| Compound | Symmetry | Case | Theory | Calculated smallest direct gap [eV] |
|---|---|---|---|---|
| ordered In0.2Ga0.8P0.6As0.4 | No. 160 | +1.5% [11-20] uniaxial strain | MN12-SX | 1.282 |